Computed values

SCAN predicts that triclinic FeZnP2O7 (P1) (remark: doubtful: it includes the strain energy of another functional's geometry) has an enthalpy of mixing ΔH_mix from the C2/m end members Fe2P2O7 and Zn2P2O7 of -19.65 meV/atom.